Within DFT (PBE), Pt3Rh in Pm-3m (remark: doubtful) is found to have an energy of mixing from Rh and Pt in the Fm-3m structure of -11.80 meV/atom.

Pt5Rh3 in I4/mmm was studied in DFT (PBEsol) (remark: doubtful), where its energy of mixing from Rh and Pt in the Fm-3m structure equals -12.34 meV/atom.